Computed values

Compound  Symmetry  Method  Result
MoCaON2  #1  r2SCAN meta-GGA  average QTAIM atomic volume of Ca 11.9 Å^3; average QTAIM atomic volume of Mo 9.7 Å^3; average QTAIM atomic volume of O 12.6 Å^3; average QTAIM atomic volume of N 13.7 Å^3
HgLuRbTe3  #63  r2SCAN+rVV10  average QTAIM atomic volume of Rb 29.0 Å^3; average QTAIM atomic volume of Lu 16.1 Å^3; average QTAIM atomic volume of Hg 26.0 Å^3; average QTAIM atomic volume of Te 44.5 Å^3
BiTi2  #63  r2SCAN meta-GGA  average QTAIM atomic volume of Ti 14.7 Å^3; average QTAIM atomic volume of Bi 29.6 Å^3
GaAuZr2  #123  r2SCAN meta-GGA  average QTAIM atomic volume of Zr 15.7 Å^3; average QTAIM atomic volume of Au 25.3 Å^3; average QTAIM atomic volume of Ga 19.8 Å^3
Nb7O13  #2  r2SCAN meta-GGA  average QTAIM atomic volume of Nb 10.6 Å^3; average QTAIM atomic volume of O 12.5 Å^3
Sn4Au2Pd  #166  r2SCAN meta-GGA  average QTAIM atomic volume of Pd 19.9 Å^3; average QTAIM atomic volume of Au 24.6 Å^3; average QTAIM atomic volume of Sn 22.9 Å^3
In3Au3Y2Ca  #38  r2SCAN meta-GGA  average QTAIM atomic volume of Ca 13.7 Å^3; average QTAIM atomic volume of Y 16.2 Å^3; average QTAIM atomic volume of Au 29.6 Å^3; average QTAIM atomic volume of In 24.0 Å^3
Tl3Cd2MnF9  P-3m1  r2SCAN+U  average QTAIM atomic volume of Tl 27.6 Å^3; average QTAIM atomic volume of Cd 13.5 Å^3; average QTAIM atomic volume of Mn 9.5 Å^3; average QTAIM atomic volume of F 14.2 Å^3
In7Zn  #225  r2SCAN meta-GGA  average QTAIM atomic volume of Zn 21.5 Å^3; average QTAIM atomic volume of In 25.5 Å^3
YNaRbF5  #15  r2SCAN meta-GGA  average QTAIM atomic volume of Rb 28.0 Å^3; average QTAIM atomic volume of Na 9.2 Å^3; average QTAIM atomic volume of Y 12.4 Å^3; average QTAIM atomic volume of F 19.5 Å^3
ScHf2Te4  C2/m  r2SCAN+rVV10  average QTAIM atomic volume of Sc 11.9 Å^3; average QTAIM atomic volume of Hf 16.1 Å^3; average QTAIM atomic volume of Te 36.0 Å^3
In2PdSc6  #189  r2SCAN meta-GGA  average QTAIM atomic volume of Sc 14.7 Å^3; average QTAIM atomic volume of Pd 37.2 Å^3; average QTAIM atomic volume of In 39.9 Å^3
Ag2Cu2Cl5  P21/m  r2SCAN+U+rVV10  average QTAIM atomic volume of Ag 18.7 Å^3; average QTAIM atomic volume of Cu 13.1 Å^3; average QTAIM atomic volume of Cl 24.7 Å^3
CuMg3Ba  #221  r2SCAN meta-GGA  average QTAIM atomic volume of Ba 33.2 Å^3; average QTAIM atomic volume of Mg 14.5 Å^3; average QTAIM atomic volume of Cu 58.2 Å^3
IrLaSbO  #129  r2SCAN meta-GGA  average QTAIM atomic volume of La 19.9 Å^3; average QTAIM atomic volume of Ir 22.2 Å^3; average QTAIM atomic volume of Sb 24.7 Å^3; average QTAIM atomic volume of O 13.6 Å^3
BaSr2(AsO4)2  R-3m  r2SCAN meta-GGA  average QTAIM atomic volume of Ba 22.5 Å^3; average QTAIM atomic volume of Sr 16.5 Å^3; average QTAIM atomic volume of As 7.5 Å^3; average QTAIM atomic volume of O 14.6 Å^3
Pt6NbTi  #123  r2SCAN meta-GGA  average QTAIM atomic volume of Ti 9.0 Å^3; average QTAIM atomic volume of Nb 11.7 Å^3; average QTAIM atomic volume of Pt 17.1 Å^3
CuLa3Si2  #62  r2SCAN meta-GGA  average QTAIM atomic volume of La 25.9 Å^3; average QTAIM atomic volume of Cu 18.7 Å^3; average QTAIM atomic volume of Si 30.8 Å^3
LaAuS  R-3m  r2SCAN+rVV10  average QTAIM atomic volume of La 21.6 Å^3; average QTAIM atomic volume of Au 26.0 Å^3; average QTAIM atomic volume of S 29.0 Å^3
BaMg3Pb2  C2/m  r2SCAN meta-GGA  average QTAIM atomic volume of Ba 31.8 Å^3; average QTAIM atomic volume of Mg 10.9 Å^3; average QTAIM atomic volume of Pb 57.9 Å^3
Y5BSe4  I4/m  r2SCAN meta-GGA  average QTAIM atomic volume of Y 15.9 Å^3; average QTAIM atomic volume of B 27.1 Å^3; average QTAIM atomic volume of Se 31.5 Å^3
Mn6HfSi6  #191  r2SCAN meta-GGA  average QTAIM atomic volume of Hf 13.0 Å^3; average QTAIM atomic volume of Mn 10.9 Å^3; average QTAIM atomic volume of Si 14.8 Å^3
Cu2Pd3Ti2  #12  r2SCAN meta-GGA  average QTAIM atomic volume of Ti 9.9 Å^3; average QTAIM atomic volume of Pd 17.0 Å^3; average QTAIM atomic volume of Cu 14.0 Å^3
Zn4Ca3Ba  #123  r2SCAN meta-GGA  average QTAIM atomic volume of Ba 29.1 Å^3; average QTAIM atomic volume of Ca 16.2 Å^3; average QTAIM atomic volume of Zn 34.3 Å^3
TiVWAl  F-43m  r2SCAN meta-GGA  average QTAIM atomic volume of Ti 10.4 Å^3; average QTAIM atomic volume of V 12.2 Å^3; average QTAIM atomic volume of W 24.1 Å^3; average QTAIM atomic volume of Al 13.9 Å^3
Pt2PdTi2  #127  r2SCAN meta-GGA  average QTAIM atomic volume of Ti 9.4 Å^3; average QTAIM atomic volume of Pd 19.2 Å^3; average QTAIM atomic volume of Pt 21.0 Å^3
CuPd6Fe5  #71  r2SCAN meta-GGA  average QTAIM atomic volume of Fe 11.0 Å^3; average QTAIM atomic volume of Pd 16.2 Å^3; average QTAIM atomic volume of Cu 11.4 Å^3
CsRb3Th2Te6  C2/m  r2SCAN+rVV10  average QTAIM atomic volume of Cs 38.7 Å^3; average QTAIM atomic volume of Rb 31.5 Å^3; average QTAIM atomic volume of Th 24.9 Å^3; average QTAIM atomic volume of Te 54.5 Å^3
CuRh12Fe3  #123  r2SCAN meta-GGA  average QTAIM atomic volume of Fe 9.8 Å^3; average QTAIM atomic volume of Rh 14.6 Å^3; average QTAIM atomic volume of Cu 10.4 Å^3
SnIn3Ag  #69  r2SCAN meta-GGA  average QTAIM atomic volume of Ag 21.4 Å^3; average QTAIM atomic volume of In 25.5 Å^3; average QTAIM atomic volume of Sn 29.2 Å^3
BiLa3O7  #63  r2SCAN meta-GGA  average QTAIM atomic volume of La 18.7 Å^3; average QTAIM atomic volume of Bi 12.5 Å^3; average QTAIM atomic volume of O 14.9 Å^3
CrK2F8  #12  r2SCAN meta-GGA  average QTAIM atomic volume of K 19.2 Å^3; average QTAIM atomic volume of Cr 5.7 Å^3; average QTAIM atomic volume of F 16.2 Å^3